## monoclinic rubidium vanadium(III) pyrophosphate [P21/c]
r2SCAN+U results
field gradient Vzz (Rb): -3.81 ×10²¹ V/m²
field gradient's asymmetry (Rb): 0.48
quadrupole coupling size (Rb): 12.3 MHz
highest NQR line (Rb): 6.38 MHz
field gradient Vzz (V): -9.01 ×10²¹ V/m²
field gradient's asymmetry (V): 0.05

## Li6FeV3(PO4)6 [P1]
r2SCAN+U results
field gradient Vzz (Fe): 2.54 ×10²¹ V/m²
field gradient's asymmetry (Fe): 0.80